crystal  symmetry  theory  net magnetic moment μ [μ_B/atom]
SrAu4Zn intermetallic  Cmmm, orthorhombic  r²SCAN+rVV10  0.0